DFT results

BaNdGaO4 [No. 19], antisite Nd on the Ba sublattice (Nd(Ba)), under the most favorable growth conditions for the defect / r²SCAN with HSE06 band edges (remark: further charges may be stable) / formation energy with Fermi level at valence band top (charge +1): -2.58 eV / formation energy with Fermi level at valence band top (charge -1): 6.30 eV
monoclinic ZrO2 [No. 14], Ta substituting for Zr (Ta(Zr)), under the most favorable growth conditions for the defect / r²SCAN with HSE06 band edges / formation energy with Fermi level at valence band top (charge 0): 0.41 eV
bridgmanite (MgSiO3), Mg self-interstitial (Mg(i)), under the most favorable growth conditions for the defect / r²SCAN with HSE06 band edges (remark: further charges may be stable) / formation energy with Fermi level at valence band top (charge +1): 3.84 eV / formation energy with Fermi level at valence band top (charge 0): 7.72 eV
wurtzite-stannite Ag2HgSnSe4, antisite Hg on the Sn sublattice (Hg(Sn)), under the most favorable growth conditions for the defect / r²SCAN+rVV10 with HSE06 band edges / formation energy with Fermi level at valence band top (charge +1): 1.32 eV / formation energy with Fermi level at valence band top (charge 0): 1.32 eV / formation energy with Fermi level at valence band top (charge -2): 2.04 eV
zincblende CdTe, Cl substituting for Te (Cl(Te)), under the most favorable growth conditions for the defect / r²SCAN+rVV10 with HSE06 band edges (remark: further charges may be stable) / formation energy with Fermi level at valence band top (charge -1): 2.91 eV
AgInW2O8 [No. 13], Nb substituting for W (Nb(W)), under the most favorable growth conditions for the defect / r²SCAN with HSE06 band edges (remark: further charges may be stable) / formation energy with Fermi level at valence band top (charge 0): 1.35 eV / formation energy with Fermi level at valence band top (charge -1): 2.30 eV
Ba3Ti2O7 [No. 42], Ti self-interstitial (Ti(i)), under the most favorable growth conditions for the defect / r²SCAN with HSE06 band edges (remark: further charges may be stable) / formation energy with Fermi level at valence band top (charge +4): -10.30 eV
Ba4Hf3O10 [No. 139], La substituting for Ba (La(Ba)), Wyckoff 4e, fractional coordinates (0, 0, 0.3), defect formation energy minimized over allowed chemical potentials / r²SCAN with HSE06 band edges (remark: further charges may be stable) / formation energy with Fermi level at valence band top (charge +1): -3.50 eV
monoclinic Sr2CaWO6, Pm substituting for Ca (Pm(Ca)), under the most favorable growth conditions for the defect / r²SCAN with HSE06 band edges (remark: further charges may be stable) / formation energy with Fermi level at valence band top (charge 0): 0.55 eV
BaSb2F12 [P-1], La on Ba's site, in the growth that favours it most / r²SCAN+rVV10 with HSE06 band edges / formation energy with Fermi level at valence band top (charge +1): -4.16 eV / formation energy with Fermi level at valence band top (charge -1): 7.06 eV
gamma-Si3N4 [No. 227], antisite Si on the N sublattice (Si(N)), under the most favorable growth conditions for the defect / r²SCAN with HSE06 band edges / formation energy with Fermi level at valence band top (charge +3): 0.52 eV
Zn2TiO4 [No. 95], Nb substituting for Ti (Nb(Ti)), under the most favorable growth conditions for the defect / r²SCAN with HSE06 band edges (remark: further charges may be stable) / formation energy with Fermi level at valence band top (charge +1): -2.87 eV / formation energy with Fermi level at valence band top (charge 0): 0.76 eV
Ba3Sr3Sb2N2 [No. 194], Mn substituting for Sr (Mn(Sr)), under the most favorable growth conditions for the defect / r²SCAN+rVV10 with HSE06 band edges (remark: further charges may be stable) / formation energy with Fermi level at valence band top (charge +3): 0.77 eV / formation energy with Fermi level at valence band top (charge +2): 0.56 eV / formation energy with Fermi level at valence band top (charge +1): 0.69 eV / formation energy with Fermi level at valence band top (charge 0): 0.90 eV / formation energy with Fermi level at valence band top (charge -1): 2.35 eV
HfO2 [No. 29], Ru substituting for Hf (Ru(Hf)), under the most favorable growth conditions for the defect / r²SCAN with HSE06 band edges / formation energy with Fermi level at valence band top (charge -4): 17.64 eV
BiSnSbO6 [No. 149], antisite Sn on the Sb sublattice (Sn(Sb)), under the most favorable growth conditions for the defect / r²SCAN with HSE06 band edges / formation energy with Fermi level at valence band top (charge 0): 1.83 eV / formation energy with Fermi level at valence band top (charge -1): 1.85 eV
WN2 [No. 227], Mo substituting for W (Mo(W)), at the chemical potentials of the host's decomposition phases / r²SCAN with HSE06 band edges / formation energy with Fermi level at valence band top (charge 0): 0.51 eV
Pb2ZrTiO6 [No. 160], Fe substituting for Ti (Fe(Ti)), under the most favorable growth conditions for the defect / r²SCAN with HSE06 band edges (remark: further charges may be stable) / formation energy with Fermi level at valence band top (charge +1): -0.07 eV
In6TeO12 [No. 148], C substituting for O (C(O)), Wyckoff site 18f, x = 0.03, y = 0.18, z = 0.88, optimal growth conditions for forming this defect / r²SCAN with HSE06 band edges (remark: further charges may be stable) / formation energy with Fermi level at valence band top (charge +3): -3.00 eV / formation energy with Fermi level at valence band top (charge +2): -0.26 eV / formation energy with Fermi level at valence band top (charge +1): 2.56 eV
InSbO4 [No. 14], Cl substituting for O (Cl(O)), Wyckoff 4e, fractional coordinates (0.17, 0.17, 0.37), defect formation energy minimized over allowed chemical potentials / r²SCAN with HSE06 band edges (remark: further charges may be stable) / formation energy with Fermi level at valence band top (charge +1): -0.35 eV
n = 2 Ruddlesden–Popper Sr3Ti2O7, Cl substituting for O (Cl(O)), Wyckoff 4e, fractional coordinates (0, 0, 0.31), defect formation energy minimized over allowed chemical potentials / r²SCAN with HSE06 band edges (remark: further charges may be stable) / formation energy with Fermi level at valence band top (charge 0): 0.92 eV
Bi6TeO12 [No. 148], Fe substituting for Te (Fe(Te)), under the most favorable growth conditions for the defect / r²SCAN+rVV10 with HSE06 band edges (remark: further charges may be stable) / formation energy with Fermi level at valence band top (charge -4): 10.11 eV / formation energy with Fermi level at valence band top (charge -5): 12.01 eV
yttrium gallium garnet (Y3Ga5O12), antisite Ga on the Y sublattice (Ga(Y)), under the most favorable growth conditions for the defect / r²SCAN with HSE06 band edges (remark: further charges may be stable) / formation energy with Fermi level at valence band top (charge +1): 0.58 eV
Ga(IO3)3 [P63], interstitial O, in equilibrium with the phases into which the crystal would decompose / r²SCAN with HSE06 band edges / formation energy with Fermi level at valence band top (charge +2): -1.68 eV / formation energy with Fermi level at valence band top (charge +1): -0.26 eV
wolframite-type MgMoO4, Co substituting for Mg (Co(Mg)), under the most favorable growth conditions for the defect / r²SCAN with HSE06 band edges (remark: further charges may be stable) / formation energy with Fermi level at valence band top (charge 0): 0.02 eV